Computed values

| formula | system | method | height of I above the clean surface's top atoms [Å] | displacement of I from the lattice site [Å] | distance from I to the nearest Ru [Å] | distance from I to the nearest Al [Å] | Bader charge of I [e] | largest displacement of a host atom [Å] |
|---|---|---|---|---|---|---|---|---|
| iodine replacing one aluminum atom in the outermost layer of the (110) surface of RuAl terminated by aluminum and ruthenium | I shifts off the site during geometry optimization | rev-vdW-DF2 | 1.26 | 1.26 | 2.79 | 3.30 | -0.15 | 0.12 |